DFT results

formula, space group, case, functional, ground-state Bader charge of Hf [e], shift in the QTAIM atomic charge of Hf from its value in the defect-free crystal [e]
monoclinic HfO2, P21/c, "interstitial W, charge +2, atom: Hf with 7 O at 2.04 to 2.31 Å and 1 W at 2.55 Å, 2.5 Å from the defect", r²SCAN, 2.42, -0.23